NdSbTe [P4/nmm] | PBEsol | mean linear thermal expansion at 300 K in the full quasi-harmonic approximation by PBEsol: 12.8 10⁻⁶/K | share of the positive part of the expansion at 300 K that modes with a negative Grüneisen parameter cancel, by PBEsol: 0.0 % | mismatch with 8 × 10⁻⁶/K of the mean linear thermal expansion from 300 to 1000 K by PBEsol: 4.2 10⁻⁶/K
As2PdSe6Tl2 [P-3] | r2SCAN+rVV10 | static permittivity: 23.9
Au2MgO4 [C2/c] | r2SCAN | volume: 11.9 Å³ per atom
L21 AlNi2Sc, wavelength: 800, thickness: 10 | PBE | chroma C*: 0.00 | share of sunlight that a flat surface absorbs: 41 % | share of daylight that a film 10 nm thick passes: 34 % | width of the hyperbolic range of photon energy: 0.00 eV
BaO [P63/mmc] | HSE06 | volume: 24.7 Å³ per atom
AcRu4P12 [Im-3] | PBEsol, at 300 K with vibrations | volume at 300 K with vibrations by PBEsol: 15.51 Å³ per atom
I3Li [C2] | HSE06 | calculated band gap: 1.70 eV
Ca2GePt3 [R-3m] | r2SCAN | calculated band gap: 0.00 eV